We ran r²SCAN on the (100) Ag₅F₃Br₂ surface (space group C2/m) (t_film = 5.1 Å) and found that its conduction band minimum below the vacuum level is 4.7 eV.

When a sheet of WMoVSe₆ (space group Cm) (1 monolayer) is calculated with r²SCAN, the conduction band minimum below the vacuum level is 5.2 eV.

When the (010) GaAlNSb surface (space group Cc) (t_film = 11.2 Å) is calculated with HISS+SOC, the conduction band minimum below the vacuum level is 3.5 eV.

When the (101) BeAg₂I₄ surface (space group I4̄2m) (t_film = 5.6 Å) is calculated with HISS, the conduction band minimum below the vacuum level is 2.6 eV.

We ran r²SCAN on the (110) SrScAgSSe₂ surface (space group Cmcm) (t_film = 11.5 Å) and found that its conduction band minimum below the vacuum level is 3.4 eV.

When the (010) surface of KGeF2Cl (space group P21/m) (8.8 Å film) is calculated with r2SCAN+D3(BJ), the conduction band minimum below the vacuum level is 2.2 eV.

We ran r2SCAN+SOC on the (100) ZrPS surface (space group P4/nmm) (t_film = 7.1 Å) and found that its conduction band minimum below the vacuum level is 4.6 eV.

When the (110) surface plane of PbHfO₃ (lead hafnium oxide) (space group C2/m) (t_film = 7.5 Å) is calculated with GGA-PBEsol, the conduction band minimum below the vacuum level is 2.4 eV.

We ran GGA-PBEsol on the (110) surface plane of TaN (tantalum mononitride) (space group I4₁md) (t_film = 13.3 Å) and found that its conduction band minimum below the vacuum level is 2.8 eV.

When the (010) ZnVO₃ surface (space group Cmcm) (t_film = 10.2 Å) is calculated with HSEsol, the conduction band minimum below the vacuum level is 3.9 eV.

We ran r2SCAN+rVV10 on the point defect V_{Te} (q = 0) (site 7 of 9) in a sheet of Bi₃InSb₂Te₉ (30 atoms per supercell) and found that its conduction band minimum below the vacuum level is 4.5 eV.

When a sheet of PbI₂ (lead diiodide) (space group P3m1) (2L) is calculated with rVV10, the conduction band minimum below the vacuum level is 4.1 eV.

When the (010) Bi₃SbSe₆ surface (space group P2₁/m) (t_film = 8.2 Å) is calculated with HSE, the conduction band minimum below the vacuum level is 3.7 eV.

We ran r2SCAN+D3(BJ)-ATM on a sheet of V2Pt3S3Se7 (space group Cm) (2 layers) (remark: doubtful) and found that its conduction band minimum below the vacuum level is 5.1 eV.

We ran SOGGA on the (100) surface of RaZnPF (space group P4/nmm) (8.3 Å film) and found that its conduction band minimum below the vacuum level is 2.6 eV.

We ran LAK on the (100) surface plane of Ge (germanium) (space group P4₃2₁2) (H-passivated thin film, t = 8.9 Å) and found that its conduction band minimum below the vacuum level is 3.5 eV.

When the (100) Pb₅S₄Te surface (space group Immm) (t_film = 8.5 Å) is calculated with vdW-DF3-opt1, the conduction band minimum below the vacuum level is 3.7 eV.

We ran HSE on the (112̄0) surface plane of MgO (magnesia) (space group P6₃mc) (t_film = 6.5 Å) and found that its conduction band minimum below the vacuum level is 2.1 eV. Experiment gives MgO (Fm-3m) an electron affinity of 1 eV.

When the (110) Pb₂Sn₂S₃Se surface (space group P4mm) (t_film = 8.8 Å) is calculated with GGA-PBEsol, the conduction band minimum below the vacuum level is 3.6 eV.

When a sheet of Sb₂OSSe (space group C2/m) (2L) is calculated with HSE06+D3, the conduction band minimum below the vacuum level is 3.4 eV.

When a sheet of ZrSSe (space group P2/m) (1 monolayer) is calculated with r2SCAN+D3(BJ), the conduction band minimum below the vacuum level is 5.3 eV.

We ran r2SCAN+D3(BJ) on a sheet of W₂S₃Te (space group Cm) (1 monolayer) (remark: doubtful) and found that its conduction band minimum below the vacuum level is 4.3 eV.

When the (112̄0) HgZn₄Te₅ surface (space group R3m) (t_film = 4.4 Å) is calculated with GGA-PBEsol, the conduction band minimum below the vacuum level is 3.3 eV.

We ran r²SCAN on the (010) MgCdZnTe₃ surface (space group Imm2) (t_film = 6.7 Å) and found that its conduction band minimum below the vacuum level is 3.4 eV.

When the (010) CoPTe surface (space group Pca2₁) (t_film = 17.4 Å) is calculated with TM, the conduction band minimum below the vacuum level is 4.5 eV.

We ran r²SCAN on the (100) Cd₃Hg₂SeTe₄ surface (space group Imm2) (t_film = 6.8 Å) and found that its conduction band minimum below the vacuum level is 4.0 eV.

We ran rev-vdW-DF2 on a sheet of HfW₂O₈ (hafnium tungstate) (space group P3̄m1) (3L) and found that its conduction band minimum below the vacuum level is 5.4 eV.

We ran HSE on the (100) surface of RbAgHgTe2 (space group C2/m) (20.6 Å film) and found that its conduction band minimum below the vacuum level is 3.3 eV.

When the (100) Pb₄S₃Se surface (space group P2₁/m) (t_film = 7.9 Å) is calculated with LDA, the conduction band minimum below the vacuum level is 3.7 eV.

When the (100) CdHg₂S₃ surface (space group Cmc2₁) (t_film = 12.4 Å) is calculated with GGA-PBEsol, the conduction band minimum below the vacuum level is 4.8 eV.

We ran r2SCAN+D4 on a sheet of CeH₂P₂O₆ (space group P3̄m1) (3L) and found that its conduction band minimum below the vacuum level is 5.3 eV.

When the (112̄0) Cs₂PbF₆ surface (space group P3̄m1) (t_film = 12.8 Å) is calculated with mBEEF, the conduction band minimum below the vacuum level is 4.4 eV.